Simulation summary

With DFT-PBEsol, we obtain for Ti in an interstitial position in diamond cubic silicon (Fd-3m, No. 227) (+1 charge state with 3 unpaired e⁻) a Ti self-force constant (same in all directions) of 12.0 eV/Å².

With r²SCAN-D4//PBE0-D3(BJ), we obtain for the gas-phase reaction [InMe3]2 → 2 InMe3 an enthalpy change of dissociation at 298 K of 39.8 kJ mol⁻¹.

Calculations on electron-impact ion-pair formation from gas-phase POCl<sub>3</sub> giving PCl<sub>3</sub>⁺ and O⁻ with CCSD(T)//ωB97X-D3(BJ) (remark: not checked against measurements) yield a thermodynamic threshold (T = 0 K) of 13.65 eV.

With optB88-vdW//rev-vdW-DF2, we obtain for the elementary step SiH<sub>2</sub>I* → SiHI* + H* on the Ni-terminated (100) surface of δ-Ni<sub>2</sub>Si (axes b < a < c) (remark: the same calculation in rev-vdW-DF2 missed its lab check; a pose with a barely broken bond is lower) an activation energy (E<sub>a</sub>) relative to the adsorbed reactant state of 0.42 eV.